Calculated properties

Q: What does PBEsol on HSE06 bands + spin-orbit coupling give for trigonal lithium zirconium nitride (P-3m1) (-0.8% biaxial strain in the (0001) plane) (remark: doubtful)?
A: The electron mobility μ⊥ (perpendicular to the strained plane, T = 300 K) is 16.20 cm² V⁻¹ s⁻¹.